Simulation summary

r2SCAN+D4 run on BiO₂ [C2/c], under uniaxial strain of +3% in the [001] direction finished: strain-induced change in total energy = 4.070 meV/atom, longitudinal stress in uniaxial tension (+) or compression (−) = 2.863 GPa
r2SCAN+D4 run on LaLuCu₂O₂Se₂ [P4mm], biaxially strained by -2% in the (100) plane finished: strain-induced change in total energy = 7.588 meV/atom, half-trace of the in-plane stress tensor (compression negative) = -3.727 GPa
r2SCAN meta-GGA run on ε-Ag3Sn [Pmmn], -0.75% uniaxial strain along [010] finished: strain-induced change in total energy = 0.215 meV/atom, longitudinal stress in uniaxial tension (+) or compression (−) = -0.605 GPa
MACE-MPA-0 (machine-learned potential) run on SrSnV₂O₈ [P3̄m1], biaxially strained by -4.5% in the (112̄0) plane finished: strain-induced change in total energy = 23.24 meV/atom, half-trace of the in-plane stress tensor (compression negative) = -4.784 GPa
PET-OMat-S (machine-learned potential) run on InBiO₂ [P6₃/mmc], biaxially strained by -3.6% in the (112̄0) plane finished: strain-induced change in total energy = 30.29 meV/atom, half-trace of the in-plane stress tensor (compression negative) = -8.140 GPa
PET-OMat-S (machine-learned potential) run on MnCo [Pmma], +1% biaxial strain in the (001) plane, other dimensions held finished: strain-induced change in total energy = 2.870 meV/atom, half-trace of the in-plane stress tensor (compression negative) = 4.545 GPa
PET-OMat-S (machine-learned potential) run on CaMgZn2Al [I-4m2], +1.5% biaxial strain in the (001) plane finished: strain-induced change in total energy = 1.531 meV/atom, half-trace of the in-plane stress tensor (compression negative) = 0.734 GPa
MACE-MPA-0 (machine-learned potential) run on Sc₆Bi₂SbS₃ [C2/m], under uniaxial strain of +1.6% in the [010] direction finished: strain-induced change in total energy = 1.279 meV/atom, longitudinal stress in uniaxial tension (+) or compression (−) = 1.191 GPa
DFT (PBEsol) run on β-WSi₂, under uniaxial strain of -0.5% in the [11̄00] direction finished: strain-induced change in total energy = 0.423 meV/atom, longitudinal stress in uniaxial tension (+) or compression (−) = -2.051 GPa
DFT-LDA run on CdHgZn₂Te₄ [Cm], uniaxial ε_[100] = +2%, ε⊥ = 0 finished: strain-induced change in total energy = 3.160 meV/atom, longitudinal stress in uniaxial tension (+) or compression (−) = 1.642 GPa
DFT (PBEsol) run on CdCN₂ [R3̄m], (112̄0) in-plane biaxial strain of +3%, no out-of-plane cell relaxation finished: strain-induced change in total energy = 17.99 meV/atom, half-trace of the in-plane stress tensor (compression negative) = 7.010 GPa
PET-OMat-S (machine-learned potential) run on Ti₄TaCo₃ [P4/mmm], under uniaxial strain of -0.8% in the [110] direction finished: strain-induced change in total energy = 0.373 meV/atom, longitudinal stress in uniaxial tension (+) or compression (−) = -1.034 GPa
PET-OMat-S (machine-learned potential) run on Ti2AgAl3 [Cmmm], -0.75% biaxial strain in the (010) plane finished: strain-induced change in total energy = 0.839 meV/atom, half-trace of the in-plane stress tensor (compression negative) = -1.214 GPa
PET-OMAD-S (machine-learned potential) run on Sr2CuO3 [Immm], -1% biaxial strain in the (010) plane finished: strain-induced change in total energy = 1.794 meV/atom, half-trace of the in-plane stress tensor (compression negative) = -2.042 GPa
DFT (PBEsol) run on AgInGa₄S₄Se₄ [P4̄2m], +2.25% shear deformation between [110] and [001] finished: strain-induced change in total energy = 0.713 meV/atom, σ_shear = 0.435 GPa
MACE-MPA-0 (machine-learned potential) run on AgAlS₂ [R3̄m], uniaxial ε_[11̄00] = -3.6%, ε⊥ = 0 finished: strain-induced change in total energy = 7.679 meV/atom, longitudinal stress in uniaxial tension (+) or compression (−) = -3.398 GPa